First-principles data

r2SCAN+D3(BJ) run on gallium monosulfide (GaS) [P-6m2], ultrathin sheet, thickness of 2 layers finished: CBM depth below vacuum = 3.73 eV
DFT-PBE run on CuSe2 [Pnnm], (010) surface, 18.7 Å film finished: near-Fermi-level density of states (DOS, window half-width ≈ 0.2 eV) = 0.526 states/eV per atom
DFT-PBEsol run on Ni₂CoSi₆ [Immm], neutral Ni self-interstitial, calculated in a cell of 36 atoms finished: near-Fermi-level density of states (DOS, window half-width ≈ 0.4 eV) = 0.208 states/eV per atom
PBE0@PBE run on rock-salt silver monochloride [Fm-3m] finished: computed bandgap energy = 3.11 eV; vs measured: band gap = 3.33 eV
DFT-r2SCAN run on Al₃GaSc₂N₆ [Cm], neutral vacancy on the Sc sublattice (site 1 of 2), 36 atoms per supercell, pure elements as reference (remark: doubtful: it includes the strain energy of another functional's geometry) finished: E_form = 9.84 eV
DFT-PBEsol run on AlGaZn₃N₄ [Cc] finished: unit cell dimension a = 14.32 Å, b-axis lattice constant = 6.425 Å, c = 5.638 Å, mass density = 4.550 g/cc, mean distance to the closest neighbouring atom = 1.877 Å, conventional unit-cell parameter β = 100.9 °
EAM (force field) run on Mo₂W [I4/mmm], (001) facet, 9.4 Å thick layer finished: surface formation energy = 2.36 J/m^2
DFT-PBEsol run on Y₂MgGe₂ [P4/mbm], neutral vacancy on the Y sublattice, 30 atoms per supercell, pure elements as reference finished: E_form = 3.78 eV
DFT-PBE run on β1-ZnNi, (110) facet, 3.8 Å thick layer finished: mean distance to the closest neighbouring atom = 2.455 Å, film thickness measured between the outermost atomic centers = 2.288 Å, minimum distance between any two atoms = 2.417 Å
PBE+D3(BJ) run on WMoS₄ [C2/m], ultrathin sheet, thickness of 2 layers finished: cleavage energy E_cl = 0.56 J/m^2
DFT-PBEsol run on TaMo [Cmmm], (100) surface, 9.6 Å film finished: near-Fermi-level density of states (DOS, window half-width ≈ 0.2 eV) = 1.237 states/eV per atom
DFT-r2SCAN run on ferric antimonate (FeSbO₄) [Cmmm], neutral vacancy on the Fe sublattice, 24 atoms per supercell, pure elements as reference (remark: doubtful: it includes the strain energy of another functional's geometry) finished: E_form = 8.77 eV
PW91 run on Zr3TiLi4 [I4mm] finished: near-Fermi-level density of states (DOS, window half-width ≈ 0.4 eV) = 0.811 states/eV per atom, Hill-averaged shear modulus G_H = 16.61 GPa, Hill-averaged Young's modulus = 42.40 GPa, highest phonon frequency at q = 0 for the cell used in the calculation = 354.1 1/cm, enthalpy of mixing ΔH_mix from the P4/nmm end members ZrLi and TiLi = 13.01 meV/atom, Poisson's ratio (Hill) = 0.276
HSE03 run on carborundum (SiC) [Iba2] finished: computed bandgap energy = 1.33 eV; vs measured: SiC (phase not stated): band gap = 2.3 eV (298 K, one of two polymorphs)
DFT-PBE run on Mo₃Se₅S, ultrathin sheet (remark: doubtful) finished: IP = 5.51 eV
DFT-PBEsol run on PbCd [R-3m], (11-20) facet, 8.5 Å thick layer finished: near-Fermi-level density of states (DOS, window half-width ≈ 0.2 eV) = 0.557 states/eV per atom